DFT results

Crystal  Symmetry  Method  Room-temperature resistivity [μΩ·cm]
pyrite-type palladium diarsenide  -  r²SCAN  25.0
ScMgIr2  Fm-3m  r²SCAN  3.5
Hf3Ti2PbB8  P-6m2  r²SCAN  11.0
Sc2ZrN2  P-3m1  r²SCAN  21.8
TiBeSi  P-6m2  r²SCAN  13.5
Li2Pt2As  C2/c  r²SCAN  27.4
Ti8C4Bi  C2/m  r²SCAN  50.7
PdCd  P4/mmm  GGA-PBEsol  3.1